Computed values

r2SCAN run on scandium- and fluorine-doped tetragonal HfO2 (space group P42/nmc) with Sc on 3.12% of the cation sites and F on 1.56% of the anion sites, fully relaxed, single Hf31ScO63F SQS (remark: not checked against measurements; the tetragonal cell is distorted, and is tetragonal only on average) finished: shortest edge of the pseudocubic cell = 5.067 Å, middle edge of the pseudocubic cell = 5.090 Å, longest edge of the pseudocubic cell = 5.209 Å
LDA run on tetragonal P42/nmc Hf0.5Zr0.5O2 with In substituting 18.8% of the cation sites and charge-compensating vacancies on 4.69% of the O sites, fully relaxed, single Hf13Zr13In6O61 SQS (remark: not checked against measurements; the tetragonal cell is distorted, and is tetragonal only on average; nearer to cubic than to tetragonal) finished: shortest edge of the pseudocubic cell = 5.057 Å, middle edge of the pseudocubic cell = 5.058 Å, longest edge of the pseudocubic cell = 5.073 Å
r2SCAN run on antipolar orthorhombic (Pbca) Hf0.5Zr0.5O2 doped with 6.25 cat.% Al, charge-compensated by oxygen vacancies on 1.56% of the O sites, εxx = εyy = +1% referred to the polar phase's (111) plane, this phase's own lowest-energy orientation, one SQS realization, Hf15Zr15Al2O63 (remark: not checked against measurements) finished: shortest edge of the pseudocubic cell = 5.031 Å, middle edge of the pseudocubic cell = 5.088 Å, longest edge of the pseudocubic cell = 5.249 Å
r2SCAN run on O-deficient, Sr-doped monoclinic HfO2 (P21/c), 3.12% of cation sites holding Sr and 1.56% of O sites empty for charge neutrality, εxx = εyy = -2% referred to the polar phase's (111) plane, this phase's own lowest-energy orientation, one SQS realization, Hf31SrO63 (remark: not checked against measurements; the monoclinic phase is strongly distorted) finished: shortest edge of the pseudocubic cell = 5.047 Å, middle edge of the pseudocubic cell = 5.153 Å, longest edge of the pseudocubic cell = 5.369 Å
r²SCAN+rVV10 run on antipolar HfO2 (orthorhombic, Pbca, No. 61) with cation-site occupancies of 3.12% La and 3.12% Gd and a compensating O-site vacancy fraction of 1.56%, fully relaxed, single Hf30LaGdO63 SQS (remark: not checked against measurements) finished: shortest edge of the pseudocubic cell = 5.011 Å, middle edge of the pseudocubic cell = 5.084 Å, longest edge of the pseudocubic cell = 5.244 Å
LDA run on orthorhombic antipolar Hf0.5Zr0.5O2 (space group No. 61, Pbca) containing scandium on 12.5% and niobium on 12.5% of its cation sites, fully relaxed, single Hf12Zr12Sc4Nb4O64 SQS (remark: not checked against measurements) finished: shortest edge of the pseudocubic cell = 4.936 Å, middle edge of the pseudocubic cell = 4.994 Å, longest edge of the pseudocubic cell = 5.167 Å
r2SCAN run on ZrO2 in the polar orthorhombic Pca2_1 phase, εxx = εyy = +3% referred to the polar phase's (111) plane, this phase's own lowest-energy orientation (remark: not checked against measurements) finished: shortest edge of the pseudocubic cell = 5.137 Å, middle edge of the pseudocubic cell = 5.141 Å, longest edge of the pseudocubic cell = 5.361 Å
r²SCAN+rVV10 run on O-deficient, Ba-doped monoclinic HfO2 (P21/c), 3.12% of cation sites holding Ba and 1.56% of O sites empty for charge neutrality, εxx = εyy = -1% referred to the polar phase's (111) plane, this phase's own lowest-energy orientation, one SQS realization, Hf31BaO63 (remark: not checked against measurements) finished: shortest edge of the pseudocubic cell = 5.066 Å, middle edge of the pseudocubic cell = 5.147 Å, longest edge of the pseudocubic cell = 5.378 Å
r2SCAN run on HfO2 in the tetragonal P42/nmc phase with 6.25% cerium substitution on the cation sublattice, εxx = εyy = -3% referred to the polar phase's (111) plane, this phase's own lowest-energy orientation, one SQS realization, Hf30Ce2O64 (remark: not checked against measurements; the tetragonal cell is distorted, and is tetragonal only on average) finished: shortest edge of the pseudocubic cell = 5.140 Å, middle edge of the pseudocubic cell = 5.148 Å, longest edge of the pseudocubic cell = 5.291 Å
HSE06 run on monoclinic ZrO2, space group P21/c, with In on 6.25% and Ta on 6.25% of cation sites, fully relaxed, single Zr28In2Ta2O64 SQS (remark: not checked against measurements) finished: shortest edge of the pseudocubic cell = 5.143 Å, middle edge of the pseudocubic cell = 5.187 Å, longest edge of the pseudocubic cell = 5.323 Å
r2SCAN run on tetragonal (P42/nmc) ZrO2 with Y on 12.5% of the cation sites and compensating vacancies on 3.12% of the O sites, clamped to the polar phase's (111) plane at 0% biaxial strain, in its own lowest orientation, one quasi-random Zr28Y4O62 cell (remark: not checked against measurements; the tetragonal cell is distorted, and is tetragonal only on average) finished: shortest edge of the pseudocubic cell = 5.161 Å, middle edge of the pseudocubic cell = 5.165 Å, longest edge of the pseudocubic cell = 5.168 Å
r2SCAN run on antipolar orthorhombic Pbca HfO2, εxx = εyy = 0% referred to the polar phase's (101) plane, this phase's own lowest-energy orientation (remark: not checked against measurements) finished: shortest edge of the pseudocubic cell = 5.030 Å, middle edge of the pseudocubic cell = 5.060 Å, longest edge of the pseudocubic cell = 5.226 Å
PBEsol run on P42/nmc-phase Hf0.5Zr0.5O2 with 6.25% Al and 3.12% Ce cation substitution, compensated by vacancies on 1.56% of the O sites, fully relaxed, single Zr15Hf14Al2CeO63 SQS (remark: not checked against measurements; the tetragonal cell is distorted, and is tetragonal only on average) finished: shortest edge of the pseudocubic cell = 5.060 Å, middle edge of the pseudocubic cell = 5.077 Å, longest edge of the pseudocubic cell = 5.186 Å
PBEsol run on P21/c monoclinic phase of HfO2 with Ti dopants occupying 6.25% of cation sites, εxx = εyy = +1% referred to the polar phase's (001) plane, this phase's own lowest-energy orientation, one SQS realization, Hf30Ti2O64 (remark: not checked against measurements) finished: shortest edge of the pseudocubic cell = 5.049 Å, middle edge of the pseudocubic cell = 5.208 Å, longest edge of the pseudocubic cell = 5.271 Å
LDA run on O-deficient, Lu-doped monoclinic ZrO2 (P21/c), 6.25% of cation sites holding Lu and 1.56% of O sites empty for charge neutrality, εxx = εyy = +2% referred to the polar phase's (001) plane, this phase's own lowest-energy orientation, one SQS realization, Zr30Lu2O63 (remark: not checked against measurements) finished: shortest edge of the pseudocubic cell = 5.121 Å, middle edge of the pseudocubic cell = 5.127 Å, longest edge of the pseudocubic cell = 5.320 Å
r2SCAN run on antipolar orthorhombic (Pbca) ZrO2 doped with 3.12 cat.% Ca, charge-compensated by oxygen vacancies on 1.56% of the O sites, εxx = εyy = -1% referred to the polar phase's (111) plane, this phase's own lowest-energy orientation, one SQS realization, Zr31CaO63 (remark: not checked against measurements) finished: shortest edge of the pseudocubic cell = 5.041 Å, middle edge of the pseudocubic cell = 5.102 Å, longest edge of the pseudocubic cell = 5.262 Å
HSE06 run on monoclinic HfO2, space group P21/c, with Gd on 12.5% and Nb on 12.5% of cation sites, fully relaxed, single Hf24Gd4Nb4O64 SQS (remark: not checked against measurements) finished: shortest edge of the pseudocubic cell = 5.156 Å, middle edge of the pseudocubic cell = 5.204 Å, longest edge of the pseudocubic cell = 5.340 Å
PBEsol run on antipolar orthorhombic (Pbca) Hf0.5Zr0.5O2 doped with 6.25 cat.% Sc, charge-compensated by oxygen vacancies on 1.56% of the O sites, εxx = εyy = +3% referred to the polar phase's (111) plane, this phase's own lowest-energy orientation, one SQS realization, Hf15Zr15Sc2O63 (remark: not checked against measurements) finished: shortest edge of the pseudocubic cell = 5.080 Å, middle edge of the pseudocubic cell = 5.132 Å, longest edge of the pseudocubic cell = 5.280 Å
LDA run on polar orthorhombic (Pca21) ZrO2 with Ba on 3.12% of the cation sites and compensating vacancies on 1.56% of the O sites, εxx = εyy = +3% referred to the polar phase's (001) plane, this phase's own lowest-energy orientation, one SQS realization, Zr31BaO63 (remark: not checked against measurements) finished: shortest edge of the pseudocubic cell = 4.918 Å, middle edge of the pseudocubic cell = 5.168 Å, longest edge of the pseudocubic cell = 5.389 Å
r2SCAN run on antipolar orthorhombic (Pbca) ZrO2 doped with 6.25 cat.% Gd, charge-compensated by oxygen vacancies on 1.56% of the O sites, εxx = εyy = 0% referred to the polar phase's (001) plane, this phase's own lowest-energy orientation, one SQS realization, Zr30Gd2O63 (remark: not checked against measurements) finished: shortest edge of the pseudocubic cell = 5.074 Å, middle edge of the pseudocubic cell = 5.099 Å, longest edge of the pseudocubic cell = 5.292 Å
r²SCAN+rVV10 run on tetragonal (P42/nmc) HfO2 with Gd on 6.25% of the cation sites, Ce on 3.12% of the cation sites and compensating vacancies on 1.56% of the O sites, stress-free, one quasi-random Hf29Gd2CeO63 cell (remark: not checked against measurements) finished: shortest edge of the pseudocubic cell = 5.094 Å, middle edge of the pseudocubic cell = 5.102 Å, longest edge of the pseudocubic cell = 5.168 Å
PBEsol run on P21/c monoclinic phase of HfO2 with Si dopants occupying 6.25% of cation sites, εxx = εyy = 0% referred to the polar phase's (111) plane, this phase's own lowest-energy orientation, one SQS realization, Hf30Si2O64 (remark: not checked against measurements; the monoclinic phase is strongly distorted) finished: shortest edge of the pseudocubic cell = 5.017 Å, middle edge of the pseudocubic cell = 5.152 Å, longest edge of the pseudocubic cell = 5.387 Å
HSE06 run on tetragonal (P42/nmc) HfO2 with Al on 6.25% of the cation sites and P on 6.25% of the cation sites, stress-free, one quasi-random Hf28Al2P2O64 cell (remark: not checked against measurements; the tetragonal cell is distorted, and is tetragonal only on average) finished: shortest edge of the pseudocubic cell = 5.028 Å, middle edge of the pseudocubic cell = 5.059 Å, longest edge of the pseudocubic cell = 5.197 Å
r²SCAN+rVV10 run on ZrO2 in the tetragonal P42/nmc phase with 6.25% germanium substitution on the cation sublattice, fully relaxed, single Zr30Ge2O64 SQS (remark: not checked against measurements) finished: shortest edge of the pseudocubic cell = 5.068 Å, middle edge of the pseudocubic cell = 5.076 Å, longest edge of the pseudocubic cell = 5.201 Å
LDA run on monoclinic (P21/c) HfO2 with Si on 12.5% of the cation sites, with the dopants clustered on neighbouring sites, stress-free, Hf28Si4O64 cell (remark: not checked against measurements; the monoclinic phase is strongly distorted) finished: shortest edge of the pseudocubic cell = 4.975 Å, middle edge of the pseudocubic cell = 5.013 Å, longest edge of the pseudocubic cell = 5.268 Å
PBEsol run on antipolar orthorhombic (Pbca) ZrO2 doped with 3.12 cat.% Sr, charge-compensated by oxygen vacancies on 1.56% of the O sites, εxx = εyy = -3% referred to the polar phase's (001) plane, this phase's own lowest-energy orientation, one SQS realization, Zr31SrO63 (remark: not checked against measurements) finished: shortest edge of the pseudocubic cell = 4.904 Å, middle edge of the pseudocubic cell = 5.109 Å, longest edge of the pseudocubic cell = 5.309 Å
LDA run on tetragonal (P42/nmc) HfO2 with Sc on 12.5% of the cation sites and Nb on 12.5% of the cation sites, stress-free, one quasi-random Hf24Sc4Nb4O64 cell (remark: not checked against measurements) finished: shortest edge of the pseudocubic cell = 4.994 Å, middle edge of the pseudocubic cell = 5.002 Å, longest edge of the pseudocubic cell = 5.106 Å
PBEsol run on polar orthorhombic (Pca21) HfO2 with Mg on 3.12% of the cation sites and compensating vacancies on 1.56% of the O sites, clamped to the polar phase's (111) plane at +2% biaxial strain, in its own lowest orientation, one quasi-random Hf31MgO63 cell (remark: not checked against measurements) finished: shortest edge of the pseudocubic cell = 5.060 Å, middle edge of the pseudocubic cell = 5.081 Å, longest edge of the pseudocubic cell = 5.271 Å
PBEsol run on HfO2 (Pbcn, SG 60) with aluminum at 6.25% of cation sites, charge neutrality being kept by oxygen vacancies at 1.56% of oxygen sites, εxx = εyy = +1% referred to the polar phase's (111) plane, this phase's own lowest-energy orientation, one SQS realization, Hf30Al2O63 (remark: not checked against measurements) finished: shortest edge of the pseudocubic cell = 4.970 Å, middle edge of the pseudocubic cell = 5.130 Å, longest edge of the pseudocubic cell = 5.486 Å
LDA run on orthorhombic antipolar HfO2 (space group No. 61, Pbca) containing gadolinium on 6.25% and niobium on 6.25% of its cation sites, fully relaxed, single Hf28Gd2Nb2O64 SQS (remark: not checked against measurements) finished: shortest edge of the pseudocubic cell = 4.966 Å, middle edge of the pseudocubic cell = 5.017 Å, longest edge of the pseudocubic cell = 5.186 Å
r²SCAN+rVV10 run on O-deficient, Er-doped monoclinic Hf0.5Zr0.5O2 (P21/c), 6.25% of cation sites holding Er and 1.56% of O sites empty for charge neutrality, εxx = εyy = 0% referred to the polar phase's (001) plane, this phase's own lowest-energy orientation, one SQS realization, Hf15Zr15Er2O63 (remark: not checked against measurements) finished: shortest edge of the pseudocubic cell = 5.054 Å, middle edge of the pseudocubic cell = 5.261 Å, longest edge of the pseudocubic cell = 5.293 Å
r²SCAN+rVV10 run on tetragonal P42/nmc HfO2 with In substituting 6.25% of the cation sites and charge-compensating vacancies on 1.56% of the O sites, εxx = εyy = +2% referred to the polar phase's (111) plane, this phase's own lowest-energy orientation, one SQS realization, Hf30In2O63 (remark: not checked against measurements; the tetragonal cell is distorted, and is tetragonal only on average) finished: shortest edge of the pseudocubic cell = 5.079 Å, middle edge of the pseudocubic cell = 5.102 Å, longest edge of the pseudocubic cell = 5.218 Å